DFT results

Within HSE06, FeIr3Zn2 [No. 65] (remark: doubtful: it includes the strain energy of another functional's geometry) is found to have an energy of formation of -0.31 eV per atom.

Within optB88-vdW, Si_Bi in SrBi2Al2O7 [No. 155] (1 in 8) (remark: doubtful: it includes the strain energy of another functional's geometry) is found to have a substitution energy of -2.60 eV.

Within LDA, Pb_Sc in AlB2-type ScB2 (12.5% Pb) is found to have a density of states within about 0.4 eV of the Fermi level of 0.310 states/eV per atom.

Within PBEsol, TiTa4W5 [No. 123] is found to have an energy of formation of -0.06 eV per atom.

A thin film exposing the (110) face of LaCu2 (about 13 Å thick, with Ag for the outermost Cu) was studied in HSE06, where its density of states within about 0.2 eV of the Fermi level equals 0.520 states/eV per atom.

NiAg2Zn5 [No. 139] was studied in r2SCAN, where its lattice constant a equals 4.021 Å and its lattice constant c equals 13.93 Å.

Within PBEsol, a neutral Nb vacancy in FeNbF6 [Fm-3m] (32-atom cell, from the pure elements) is found to have a defect formation energy of 5.52 eV.

Within optB88-vdW, the (010) surface of Sc2Zr2O7 [C2/m] (8.9 Å film) is found to have a surface energy of 1.21 J/m².

Within r2SCAN, Ir_Ta in WC-type TaN (1 in 18) is found to have a lattice constant a of 2.939 Å, a lattice constant c of 2.889 Å, a mean distance from the doped site to its 6 nearest neighbours of 2.380 Å and a change in volume per atom of 0.342 %.

Neutral Bi_P in Ba5Bi2P [No. 2] (32-atom cell, from the pure elements) was studied in r2SCAN+SOC (remark: doubtful: it includes the strain energy of another functional's geometry), where its defect formation energy equals 0.65 eV.

Within vdW-DF-C09, the (100) surface of ScNi2Ge2 [I4/mmm] (3.9 Å film) is found to have a work function of 4.35 eV.

Within r2SCAN, antiperovskite Sc3InN [No. 221] is found to have a density of states within about 0.4 eV of the Fermi level of 0.458 states/eV per atom.

Within r2SCAN, NbRh3In2 [No. 123] is found to have a bulk modulus of 188 GPa.

Within HSE06, Pb3Zn2S5(0 1 0) surface [No. 12] (4.1 Å film) is found to have a calculated band gap of 2.54 eV.

Within PBEsol, Sc8Sn2Se3S3 [No. 12] is found to have a density of states within about 0.4 eV of the Fermi level of 0.470 states/eV per atom, a shear modulus (Hill average) of 46.79 GPa, a Young's modulus (Hill average) of 119.2 GPa, an energy of mixing from Sc4SnSe3 and Sc4SnS3 in the Cmmm structure of 14.43 meV/atom, a Poisson's ratio (Hill average) of 0.273 and a longitudinal speed of sound in a polycrystal of 5.554 km/s.

Hf3TiRu2 [No. 38] was studied in MS0, where its calculated band gap equals 0.00 eV.